We ran r2SCAN meta-GGA on PdPrZn [#189] and found that its E_form is -0.70 eV/atom.
When Ge3V5 [#140] (treated as non-magnetic) is calculated with r2SCAN meta-GGA, the E_form is -0.41 eV/atom. When Ge3V5 (tetragonal, I4/mcm) is measured, the formation enthalpy is -331.8 kJ/mol (298 K).
When Hf2Si2Ti [#127] is calculated with r2SCAN meta-GGA, the E_form is -0.85 eV/atom.
When half-Heusler NiSnTh is calculated with r2SCANh, the E_form is -0.80 eV/atom.